Computed values

We ran r2SCAN on P₂SeSn₂Te (space group Imm2) and found that its near-Fermi-level density of states (DOS, window half-width ≈ 0.2 eV) is 0.404 states/eV per atom.

When As₈Ge₄MgZn₃ (space group P1) is calculated with LDA (remark: doubtful: the gap is so narrow that the bands may be crossed or inverted), the theoretical energy gap is 0.10 eV.

When Ag₃Ca₂ (space group Immm) is calculated with WC, the theoretical energy gap is 0.00 eV.

As measured, SiTa3 (A15, Pm-3n) has a band gap of 0 eV (a metal, no gap). When SiTa₃ (space group I4/mmm) is calculated with HSE06, the theoretical energy gap is 0.00 eV.